Computed values

## As2Se3 with an amorphous structure, reaction As-As + H2O → As-OH + H-As of one molecule with one As-As bond, at one 2.52 Å bond picked for a low transition state, with the attacked As bonded to 2 Se and 1 As, and the leaving As to 2 Se and 1 As at angles of 86° and 96° to the bond
r²SCAN+rVV10 results
remark: a learned potential made the glass; other bonds change too; the highest of 2 saddles; includes a lasting rearrangement of the glass
transition-state ΔZPE with respect to the free molecule and the bare glass: -0.06 eV

## gaseous IF3, name: iodine trifluoride
binary-encounter-Bethe (BEB) theory on Hartree-Fock orbitals with an ωB97M-V threshold results
remark: not checked against measurements
peak electron-impact total ionization cross section (TICS): 6.58 Å²
energy of the electron-impact ionisation cross-section maximum: 104 eV

## Lu2Ni2Al (Immm), crystal structure from r²SCAN, cell edges a, b, c in order of increasing length
LAK results
average carrier speed at the Fermi level: 5.42 ×10⁵ m/s

## gas-phase dissociation dmbd → CH3C(CH2)C(CH2)2 + H, parent molecule: 2,3-dimethyl-1,3-butadiene
CCSD(T)//ωB97X-D3(BJ) results
remark: not checked against measurements
BDE(0 K): 3.86 eV

## Al + Ru system (two neutral atoms in free space), lowest state found, E(AB) − E(A) − E(B)
scalar-relativistic Hartree-Fock results
remark: not checked against measurements
pair potential V(r) at r = 1.1 Å: 63.38 eV
pair potential V(r) at r = 1.2 Å: 41.08 eV
pair potential V(r) at r = 1.3 Å: 26.74 eV
pair potential V(r) at r = 1.4 Å: 17.33 eV
pair potential V(r) at r = 1.5 Å: 11.31 eV
pair potential V(r) at r = 1.6 Å: 7.254 eV

## amorphous In-Ga oxide (In:Ga = 1:2), O atom (bonded to 3 Ga at 1.79 to 2.00 Å), defect-free, quenched sample 2
HSE06 on r²SCAN geometries results
remark: such values missed their lab check; a learned potential made the glass
¹⁷O C_Q: 4.50 MHz

## reaction Co(acac)3(g) + Al(CH3CH(CH2)CH3)3(g) → CoAl(s) + 3 CH3C(CH2)CH3(g) + 3 CH3CCH(g) + 6 CO(g) + 6 H2(g), acac: acetylacetonate
rev-vdW-DF2 results
remark: this method missed its lab check, putting depositions too far uphill
reaction energy without zero-point or thermal corrections: 15.91 eV
free energy change of the reaction at 200 °C, 1 bar of each gas: 2.23 eV
free energy change of the reaction at 300 °C, 1 bar of each gas: -0.18 eV
free energy change of the reaction at 400 °C, 1 bar of each gas: -2.59 eV

## a-InGaZnO4 at a low density of 5.24 g/cm³, O atom (bonded to 1 In, 1 Ga and 2 Zn; to 1 In, 1 Ga and 1 Zn without the defect; 2.87 Å from the defect) at interstitial H (charge -1; as H on metal; nearest metals In at 1.9 Å, In at 2.1 Å, Ga at 3.1 Å, Zn at 3.3 Å and Zn at 3.5 Å)
HSE06 on r²SCAN geometries results
remark: such values missed their lab check; a learned potential made the glass; usually not the lowest form at this charge; the sign means little, as η is near 1
¹⁷O C_Q: 2.71 MHz